{"compound": "individual Cu adatom on a one-atom-thick Ni overlayer lattice-matched to its Cu(111) substrate", "method": "RPBE", "remark": "not checked against measurements; the added element's arrangement is assumed", "hopping diffusion barrier in the easiest direction [eV]": 0.055}
{"compound": "isolated iridium adatom on Ru(0001) at full hydrogen coverage of the fcc hollows", "method": "r2SCAN+rVV10", "remark": "this method missed its lab check on barriers; the adatom is metastable, as it's lower once it enters or rearranges the surface; it may sink or react before it hops", "hopping diffusion barrier in the easiest direction [eV]": 1.051}
{"compound": "single W adatom on one layer of pseudomorphic Ta on Mo(110)", "method": "GGA-PBEsol", "remark": "not checked against measurements; the added element's arrangement is assumed", "hopping diffusion barrier in the easiest direction [eV]": 0.620}
{"compound": "a single Mo adatom on W(110) with Sn in a quarter of its top layer", "method": "GGA-PBEsol", "remark": "not checked against measurements; the added element's arrangement is assumed", "hopping diffusion barrier in the easiest direction [eV]": 1.905, "barrier for exchange with a surface atom [eV]": 2.104}
{"compound": "isolated Ru adatom on Co(0001) whose top layer contains Bi at a fraction of 1/4", "method": "RPBE", "remark": "not checked against measurements; the adatom is metastable, as it's lower once it enters or rearranges the surface; the added element's arrangement is assumed", "hopping diffusion barrier in the easiest direction [eV]": 0.547, "barrier for exchange with a surface atom [eV]": 0.460}
{"compound": "single rhodium adatom on the silicon (100)-(2×1) surface with one chlorine atom bonded to every dimer atom", "method": "HSE06//r2SCAN+rVV10", "remark": "the same calculation in r2SCAN+rVV10 missed its lab check on barriers; the adatom is metastable, as it's lower once it enters or rearranges the surface; it may sink or react before it hops; it lies within the top layers, so is no ordinary adatom", "hopping diffusion barrier in the easiest direction [eV]": 0.536, "hopping diffusion barrier in the second easiest direction [eV]": 1.013}
{"compound": "individual Mn atom on the (111) surface of Ir", "method": "RPBE", "remark": "the same calculation in r2SCAN+rVV10 missed its lab check on barriers", "hopping diffusion barrier in the easiest direction [eV]": 0.177}
{"compound": "lone Cu adatom on a coherently strained 2 ML Cu overlayer on Rh(111)", "method": "RPBE", "remark": "not checked against measurements; the program warned about an electronic state; the added element's arrangement is assumed", "hopping diffusion barrier in the easiest direction [eV]": 0.059}
{"compound": "isolated Mo adatom on Ta(110) whose top layer contains Co at a fraction of 1/4", "method": "GGA-PBEsol", "remark": "not checked against measurements; the adatom is metastable, as it's lower once it enters or rearranges the surface; the added element's arrangement is assumed", "hopping diffusion barrier in the easiest direction [eV]": 1.892, "barrier for exchange with a surface atom [eV]": 0.198}